Simulation summary

compound & symmetry & case & method & remark & result \\
\hline
InCu3Au4Sn4 & C2/m & - & PET-OMat-S (machine-learned potential) & without LO-TO splitting & highest Γ-point phonon frequency 174 cm-1 \\
(101)-oriented Y$_{8}$Al surface & I4/mmm & 8.7 Å slab & r2SCAN meta-GGA & - & vacuum work function 2.97 eV \\
Ba$_{3}$Sc$_{2}$Cu$_{2}$O$_{5}$S$_{2}$ & I4/mmm & neutral antisite scandium on the copper sublattice, 28-atom supercell, referenced to the pure elements & DFT (PBEsol) & - & E$_{f}$ -0.01 eV \\
orthorhombic LaGaO3 & Pnma & Sr substituting for La, 1 in 8 & HSE06 hybrid DFT & - & total spin moment per cell 1 Bohr magnetons \\
Hf5Bi4 & I4/m & - & r2SCAN meta-GGA & - & ΔE$_{f}$ -0.21 eV atom⁻¹ \\
TaW$_{4}$N$_{5}$ & Cm & neutral antisite tantalum on the tungsten sublattice (site 1 of 2), 30-atom supercell, referenced to the pure elements & DFT-LDA & doubtful: it includes the strain energy of another functional's geometry & E$_{f}$ -2.29 eV \\
(10$\bar{1}$0)-oriented YGa$_{3}$Al$_{2}$ surface & P$\bar{3}$m1 & 11.7 Å slab & MS0 & doubtful: it includes the strain energy of another functional's geometry & surface energy 1.20 J/m2 \\
SrRhGe$_{2}$Si & I4mm & neutral rhodium vacancy, periodic cell with 45 atoms & DFT (PBEsol) & - & D(E) averaged from about 0.4 eV below to about 0.4 eV above E$_{F}$ 0.358 states/eV per atom \\